## ThSi2-type YSi₂
PET-OMat-S (machine-learned potential) results
single-crystal elastic constant C44: 21.28 GPa
Hill-averaged Poisson ratio: 0.368
aggregate compressional wave velocity V_P: 5.229 km/s
S-wave velocity of the polycrystalline material: 2.386 km/s
θ_D^el: 298.6 K

## VSiC2 (P3m1)
MACE-MPA-0 (machine-learned potential) results
single-crystal elastic constant C44: 64.51 GPa
Hill-averaged Poisson ratio: 0.312
aggregate compressional wave velocity V_P: 8.320 km/s
S-wave velocity of the polycrystalline material: 4.351 km/s
θ_D^el: 650.6 K